Simulation summary

DFT (r2SCAN) predicts that an O atom (bonded to 3 In and 1 Ga; 3.71 Å from the defect) at an O vacancy holding one H (charge -1; as H on metal; the missing O was bonded to 1 In and 2 Ga; nearest metals Ga at 1.7 Å, Ga at 1.9 Å, In at 1.9 Å, In at 3.2 Å and In at 3.3 Å) in amorphous In-Ga oxide (In:Ga = 2:1) (remark: not checked against measurements; a learned potential made the glass; it may ionize in a larger cell; metals trap two of the electrons, and in HSE06 such forms are almost never as stable as charge +1; without the cell's charged background, about 0.2 eV higher per unit of positive charge; with the core hole its sign may differ) has an initial-state O 1s binding-energy shift (relative to its element's mean in the defect-free film) of -0.29 eV and an initial-state O 1s binding-energy shift (relative to the same atom without the defect) of 0.12 eV.